With RPBE ΔSCF on r2SCAN+rVV10 geometries, we obtain for a surface W atom (bonded to H and 10 W; level with the adsorbate-free surface's top heavy atom; one of 2 alike) beside the adsorbed product of the step OH* → O* + H* (earlier: OH is adsorbed alone) on bare W(110) (coverage 0.88 per nm²) (remark: its lab check passed, but had no case like this; the product may have lower forms) a W 4f7/2 binding energy (referenced to the Fermi level, calibrated to one measured line) of 31.15 eV and a W 4f7/2 chemical shift referenced to the substrate's own W 4f7/2 line of -0.24 eV.